Calculated properties

compound	system	functional	hydrogen–fluorine distance for the bond that the reaction forms [angstrom]	Mayer bond order for the hydrogen–fluorine bond established in the course of the reaction
pre-reaction complex of the gas-phase protolysis Ti(CH₃O)₃F + CH₃OH → Ti(CH₃O)₄ + HF	singlet spin state	ωB97X-D3(BJ)	3.15	0.00
the product complex of the gas-phase protolysis RuOF4 + (CH3)2NNH2 → RuO(CH3N(CH3)NH)F3 + HF	singlet	ωB97X-D3(BJ)	0.96	0.87